First-principles data

Formula; Space group; System; Method; Remark; Result
thermal ALD of Ru on Ru(0001) from Ru(CH2CHCHCH2)(PhEt), then NH3, then H2; -; doses: 10 Pa for 2 s then 100 Pa for 10 s then 100 Pa for 10 s, with 5 s purges, PhEt: ethylbenzene; a mean-field microkinetic model on r2SCAN+rVV10//rev-vdW-DF2 (worse than guessing on published processes); "this model missed its lab check; the precursor already loosens a ligand as it lands; the model has no sink for the precursor's carbon, so any that stays limits growth; no sign that the precursor is stable"; highest temperature of the ALD window, scanned from 50 to 400 °C 400 °C
elementary step RhHCl2* + H* → RhCl2* + H2* on Rh(111); -; -; optB88-vdW//rev-vdW-DF2; "the same calculation in rev-vdW-DF2 missed its lab check; only an estimate, as no saddle converged"; ΔE‡ from the separately adsorbed reactants 0.40 eV
IrSi; Pnma; Si on Ir's site paired with one Ir vacancy; r2SCAN; "not checked against measurements; the perfect crystal would probably distort at 0 K; a lower path may exist; the crystal distorts easily, so it may depend on the cell"; "activation volume of migration along the b axis 6.6 Å³; harmonic transition state theory (hTST) attempt frequency for jumps along b 0.19 THz; absolute value of the imaginary vibrational frequency of the transition state for the hop along b 2.3 THz"
reaction Ni(CH3CH(CH3)NC(CH3)NC(CH3)CH3)* → Ni* + CH3CH(CH3)NC(CH3)NC(CH3)CH3* on Ni-terminated δ-Ni2Si(100) (axes b < a < c); -; -; RPBE//rev-vdW-DF2; this method puts whole depositions too far uphill; ΔE_rxn (species adsorbed separately) 0.13 eV